r2SCAN+rVV10 predicts that the reaction [C4H9S]* + HfCpCl3 → Cl* + [C4H9S]Hf(C5H5)Cl2 (HfCpCl3 = trichloro(cyclopentadienyl)hafnium) at a full inhibitor layer of butanethiol (bound by BuSH + OH* → C4H9S* + H2O; 3.3 per nm²) on OH-terminated amorphous HfO2 (6.7 OH nm⁻²) (1.19 nm² surface unit cell) (remark: not checked against measurements; one patch of a glass that a learned potential made) has a reaction energy between isolated reactants and isolated products of 0.15 eV.
RPBE//r2SCAN+rVV10 gives the reaction Ir(acac)3 → C15H20IrO6* + H* (by C-H scission; Ir(acac)3 = tris(acetylacetonato)iridium) on bare Ru(0001) (1.57 nm² cell) (remark: not checked against measurements) a reaction energy before product desorption, relative to the separated reactants, with the surface annealed of 0.99 eV.
r2SCAN+rVV10 predicts that the reaction O-H* + MoCl5 → O-MoCl4* + HCl at a full inhibitor layer of (dimethylamino)trimethylsilane (bound by SiMe3(NMe2) + H* → SiC3H9* + C2H7N; 2.5 per nm²), less one molecule per cell, on α-cristobalite SiO2(101) with 4.9 single silanols per nm² (1.63 nm² cell) (remark: not checked against measurements) has an adsorbed-product state energy with respect to the isolated reactants of -0.54 eV and a reaction energy between isolated reactants and isolated products of -0.47 eV.
rev-vdW-DF2//r2SCAN+rVV10 predicts that the reaction Ru(tmm)(CO)3 → Ru(tmm)(CO)2* + CO* (Ru(tmm)(CO)3 = tricarbonyl(trimethylenemethane)ruthenium) at a full inhibitor layer of 1,2-ethanedithiol (bound by ethanedithiol → C2H5S2* + ½ H2; 3.4 per nm²) on pristine (100) surface of TiN (1.78 nm² surface unit cell) (remark: not checked against measurements; the reference layer relaxed to a lower form) has an adsorbed-product state energy with respect to the isolated reactants of 0.40 eV.